Computed values

LDA gives the (100) face of Cs2MoOBr5 (space group I4mm, No. 107) (11.2 Å slab) (remark: doubtful: it includes the strain energy of another functional's geometry) a surface energy γ of 0.15 J/m2.
PBEsol predicts that the (001) face of MnRhP (space group Pnma, No. 62) (14.0 Å slab) has a surface energy γ of 1.91 J/m2.
r2SCAN+SOC gives the (010) face of ordered Mg0.4Cd0.6S0.4Se0.6 (space group Cm, No. 8) (4.2 Å slab) (remark: doubtful: it includes the strain energy of another functional's geometry) a surface energy γ of 0.40 J/m2.
HSE12s gives the (110) face of Ni4Cu (space group I4/m, No. 87) (3.9 Å slab) (remark: doubtful: it includes the strain energy of another functional's geometry) a surface energy γ of 1.15 J/m2.
PBEsol gives the (101) surface of Ti2Co2Pd (space group P4/mbm) (9.3 Å film) a surface energy γ of 2.38 J/m2.
PBEsol predicts that the (010) face of Ca3Zn2As4 (space group C2/m, No. 12) (6.2 Å slab) has a surface energy γ of 0.90 J/m2.
PBEsol+SOC gives the (110) surface of Li4UO5 (space group I4/m) (14.2 Å film) a surface energy γ of 0.54 J/m2.
PBEsol gives the (11-20) surface of In5Te2SeS2 (space group R-3m) (6.2 Å film) a surface energy γ of 0.34 J/m2.
PBEsol gives the (11-20) face of YPdAs (space group P63mc, No. 186) (4.3 Å slab) a surface energy γ of 1.28 J/m2.
PBEsol predicts that the (11-20) face of Sc4InGeC2 (space group P-6m2, No. 187) (6.6 Å slab) has a surface energy γ of 1.48 J/m2.
PET-OMat-S (machine-learned potential) gives the (100) face of NbMo4 (space group I4/m, No. 87) (7.1 Å slab) a surface energy γ of 2.95 J/m2.
HSE12 gives the (0001) surface of Nb5Mo4 (space group P-3m1) (8.3 Å film) (remark: doubtful: it includes the strain energy of another functional's geometry) a surface energy γ of 2.84 J/m2.
HISS predicts that the (100) face of AgNi2GaF8 (space group Cmmm, No. 65) (10.0 Å slab) (remark: doubtful: it includes the strain energy of another functional's geometry) has a surface energy γ of 0.53 J/m2.
PBEsol gives the (100) face of BaEu2NiO5 (space group Immm, No. 71) (5.7 Å slab) a surface energy γ of 1.24 J/m2.
r2SCAN+rVV10+SOC predicts that the (010) face of IrGaAl4 (space group I41/amd, No. 141) (6.3 Å slab) (remark: doubtful: it includes the strain energy of another functional's geometry) has a surface energy γ of 1.61 J/m2.
r2SCAN+SOC gives the (001) face of PtAu5Cu6 (space group Immm, No. 71) (11.8 Å slab) (remark: doubtful: it includes the strain energy of another functional's geometry) a surface energy γ of 1.40 J/m2.
LDA predicts that the (110) face of Ti4Nb4Ir (space group I4/mmm, No. 139) (13.6 Å slab) (remark: doubtful: it includes the strain energy of another functional's geometry) has a surface energy γ of 2.53 J/m2.
r2SCAN gives the (100) surface of Z-phase TaCrN (space group P4/nmm) (4.5 Å film) (remark: doubtful: it includes the strain energy of another functional's geometry) a surface energy γ of 2.98 J/m2.
r2SCAN gives the (100) face of Cd4SnSe5 (space group I4/mmm, No. 139) (8.1 Å slab) a surface energy γ of 0.32 J/m2.
PBEsol predicts that the (11-20) surface of MgZnS2 (space group P3m1) (7.8 Å film) has a surface energy γ of 0.50 J/m2.
PBEsol+U predicts that the (10-10) face of CsVI3 (space group P63/mmc, No. 194) (20.7 Å slab) (remark: not the ground state; doubtful: it includes the strain energy of another functional's geometry) has a surface energy γ of 0.07 J/m2.
SG4 predicts that the (010) face of Sc6Cu5Zn (space group Cmmm, No. 65) (20.5 Å slab) (remark: doubtful: it includes the strain energy of another functional's geometry) has a surface energy γ of 1.46 J/m2.
PBEsol gives the (110) face of PdAl4Si (space group I41/amd, No. 141) (10.5 Å slab) a surface energy γ of 1.18 J/m2.
PBEsol predicts that the (110) face of Al3PAsSb (space group C2221, No. 20) (11.0 Å slab) has a surface energy γ of 1.14 J/m2.